Compound, System, Theory, Remark, Principal ¹⁷O hyperfine value (smallest in size) [MHz], Principal ¹⁷O hyperfine value (middle in size) [MHz], Principal ¹⁷O hyperfine value (largest in size) [MHz], Core-polarization part of the isotropic ¹⁷O hyperfine coupling [MHz]
θ-Al2O3, "nitrogen–vacancy complex (N_O–v_O), charge 0, spin 1/2, on the O site with 3 Al at a mean 1.83 Å and the O site with 4 Al at a mean 1.93 Å, about Cs symmetry, nucleus: O with 4 Al at 1.78 to 1.99 Å, 1.78 Å from the atom with the most spin", HSE06, this charge is never the stable one, -16.8, -17.0, -27.9, 2.41